Calculated properties

Task: estimate the CHGNet 0.3.0 (machine-learned potential) result for trigonal Hf2TiO6 (P-3m1) (P = 20 GPa).
Answer: average volume per atom 9.6 Å³ per atom

Task: estimate the PBE result for orthorhombic GdNi (Cmcm) (uniaxially strained by -2.4% along [001]).
Answer: longest center-to-vertex distance in the Gd coordination polyhedron 3.040 Å and mean transverse normal strain 1.119 %

Q: What does PBEsol give for zinc-blende SiGe (F-43m) (+3.6% biaxial strain in the (110) plane, other dimensions held)?
A: The E(ε) − E(0) is 32.14 meV per atom and the avg. in-plane stress (+ = tension) is 6.290 GPa.

Task: estimate the HSE06@PBE result for monoclinic HfCl4 (P2/c) (uniaxially strained by -1% along [100]).
Answer: computed smallest direct gap 5.502 eV

Task: estimate the AM05 result for SrCu2S2 (I4/mmm).
Answer: average volume per atom 17.1 Å³ per atom

Task: estimate the PBEsol result for rhombohedral Zr4WSi5 (R-3m) (P = 2 GPa).
Answer: average volume per atom 18.0 Å³ per atom

Task: estimate the PBEsol result for rhombohedral BaFe2TiO6 (R3) (uniaxially strained by +2% along [0001]).
Answer: magnetic moment per atom 0.00 Bohr magnetons per atom

Q: What does PBEsol give for tetragonal SrPbTi2O6 (I-42m)?
A: The average volume per atom is 11.9 Å³ per atom.